{"formula": "α-cristobalite SiO2(101) with 4.9 single silanols per nm²", "case": "C atom (in C5H5O3Ru; bonded to H, O and 2 C; one of 2 alike) of the adsorbed product of the step O-Ru(C5H5)* + O3 → O-Ru(C5H5O3)* (earlier: RuCp2 binds at O-H and loses Cp as CpH), coverage 0.61 per nm²", "xc": "HSE06 ΔSCF on r2SCAN+rVV10 geometries", "remark": "not checked against measurements; the product may have lower forms", "core-level C 1s binding-energy shift (relative to C bonded to H, 2 C and Ru in gaseous RuCp2) [eV]": 2.04}
{"formula": "amorphous HfO2 with a surface fluorine density of 6.7 nm⁻²", "case": "C atom (bonded to 2 H, O and C) of intact adsorbed EtOH, adsorbate coverage of 0.84 per nm²", "xc": "r2SCAN ΔSCF on r2SCAN+rVV10 geometries", "remark": "not checked against measurements; one small patch, and a learned potential made the glass; the surface is metastable, as it has a lower form; a bond of the surface opens", "ΔBE C 1s vs. C bonded to 2 H, O and C in EtOH(g) [eV]": 0.22, "initial-state part of the C 1s shift (relative to C bonded to 2 H, O and C in gaseous EtOH) [eV]": 1.32, "final-state (screening) part of the C 1s shift (relative to C bonded to 2 H, O and C in gaseous EtOH) [eV]": -1.10}